First-principles data

Al2ScInN4 in I-4m2, tetragonal by PBE0 → theoretical band gap 3.90 eV